{"formula": "Pd2CuIn", "sg": "#139", "xc": "PET-OMat-S (machine-learned potential)", "volume [Å³ per atom]": 16}